Calculated properties

C15 LuCo2 by r2SCAN → electronic density of states at the Fermi level N(EF) 1.10 per eV per atom
Au3 Cu4 [No. 71] by r2SCAN → electronic density of states at the Fermi level N(EF) 0.28 per eV per atom
Nb1 Sn2 [No. 70] by r2SCAN → electronic density of states at the Fermi level N(EF) 0.54 per eV per atom
Cu2 Pd1 Ti2 Zn2 [No. 166] by r2SCAN → electronic density of states at the Fermi level N(EF) 0.31 per eV per atom
Ag5Zn [P-62m] by r2SCAN → electronic density of states at the Fermi level N(EF) 0.25 per eV per atom
Cr5Ge3 [I4/mcm] by r2SCAN → electronic density of states at the Fermi level N(EF) 0.62 per eV per atom
Pd3 Y1 Zn9 [No. 12] by r2SCAN → electronic density of states at the Fermi level N(EF) 0.36 per eV per atom
Nb1 P1 Sr1 [No. 129] by r²SCAN+rVV10 → electronic density of states at the Fermi level N(EF) 0.24 per eV per atom
La2 P1 Si1 [No. 63] by r²SCAN+rVV10 → electronic density of states at the Fermi level N(EF) 0.42 per eV per atom
Au1 Rh1 Sr4 [No. 123] by r2SCAN → electronic density of states at the Fermi level N(EF) 0.21 per eV per atom
Ta4CoRh [P4/mcc] by r2SCAN → electronic density of states at the Fermi level N(EF) 0.67 per eV per atom
Al2 Sc1 [No. 65] by r2SCAN → electronic density of states at the Fermi level N(EF) 0.46 per eV per atom
BaAu4Zn6 [P-6m2] by r2SCAN → electronic density of states at the Fermi level N(EF) 0.45 per eV per atom
Sc3CoAu [Fmmm] by r2SCAN → electronic density of states at the Fermi level N(EF) 0.64 per eV per atom
Ga11 In3 [No. 71] by r2SCAN → electronic density of states at the Fermi level N(EF) 0.39 per eV per atom
Ga1 Pd2 Te3 [No. 164] by r²SCAN+rVV10 → electronic density of states at the Fermi level N(EF) 0.31 per eV per atom
Hf1 Mn2 [No. 194] by r2SCAN → electronic density of states at the Fermi level N(EF) 0.69 per eV per atom
Al1 N1 Y3 [No. 221] by r2SCAN → electronic density of states at the Fermi level N(EF) 0.40 per eV per atom
La3Rh2Cu2Si4 [Immm] by r2SCAN → electronic density of states at the Fermi level N(EF) 0.54 per eV per atom
Ca7 Co6 Fe2 O24 Sr1 [No. 38] by r²SCAN+U → electronic density of states at the Fermi level N(EF) 0.097 per eV per atom
Ru4Ga3B2 [P4/mmm] by r2SCAN → electronic density of states at the Fermi level N(EF) 0.26 per eV per atom
C2 Mo1 Y2 [No. 136] by r2SCAN → electronic density of states at the Fermi level N(EF) 0.39 per eV per atom
La3 N3 Pt2 Si2 [No. 139] by r2SCAN → electronic density of states at the Fermi level N(EF) 0.37 per eV per atom
Ba2CuHfSe5 [Cmc21] by r²SCAN+rVV10 → electronic density of states at the Fermi level N(EF) 0.42 per eV per atom